Calculated properties

LaYRu2Ga2 [P-3m1]; DFT-r2SCAN; field gradient Vzz (La): -13.1 ×10²¹ V/m²; field gradient's asymmetry (La): 0.00; quadrupole coupling size (La): 65.2 MHz; highest NQR line (La): 14.0 MHz; field gradient Vzz (Y): -5.68 ×10²¹ V/m²; field gradient's asymmetry (Y): 0.00
LaCuZn [Pmma]; DFT-r2SCAN; states at the Fermi level per eV per atom of its element (La 5d): 1.28; states at the Fermi level per eV per atom of its element (La 4f): 0.14; states at the Fermi level per eV per atom of its element (Cu 3d): 0.073; states at the Fermi level per eV per atom of its element (Zn 3d): 0.009
Br₈Cd₂CsY [#12]; r2SCAN+rVV10; electron mass (along b): 0.44 m_e; electron mass (at 10° from a): 0.68 m_e; electron mass (at 10° from the normal to the ab plane): 0.80 m_e
BiInPt₆ [#123]; DFT-r2SCAN; field gradient Vzz (In): -0.61 ×10²¹ V/m²; field gradient's asymmetry (In): 0.00; quadrupole coupling size (In): 11.3 MHz; highest NQR line (In): 1.88 MHz; field gradient Vzz (Bi): 5.26 ×10²¹ V/m²; field gradient's asymmetry (Bi): 0.00